Within r2SCAN, Li2Na2SeTe (P4mm) is found to have a computed minimum vertical band gap of 2.191 eV.

magnesium hexafluorotitanate (MgTiF6) (Fm-3m, no. 225) was studied in r2SCAN+D3(BJ), where its E_form equals -3.76 eV per atom.

Within r2SCAN, Ti4Co2Al3Ga3 (I4/mmm) is found to have a net magnetization of 0.11 μ_B/atom.

Pb2GaNbO6 (I4/m) was studied in HSE06 (remark: without LO-TO splitting), where its highest Γ-point phonon frequency equals 826 cm-1.

Within PBEsol, ordered Si1.5Ge1.5N4 (R-3m, no. 166) is found to have a static dielectric constant κ of 13.4.

Within mTASK, YHOSe (P21/m, no. 11) is found to have an electron band mass of 1.57 m₀.

KLa2RuO6 (C2/m) was studied in SevenNet-l3i5 (machine-learned potential) (remark: not the ground state), where its mean atomic volume equals 15.6 Å³/atom.

CoAlGe (P4/nmm, no. 129) (+2% biaxial strain in the (110) plane) was studied in PBEsol, where its mean atomic volume equals 14.2 Å³/atom.